PtO (space group P42/mmc), Au substituting for Pt, 1 in 16 by SCAN (remark: doubtful) -> M$_{tot}$ per cell 0.175 Bohr magnetons, maximum site-projected spin moment 0.174 Bohr magnetons
BiSbSe2Te (space group R3m), sheet, 2 layers by r2SCAN+rVV10 -> CBM depth below vacuum 4.71 eV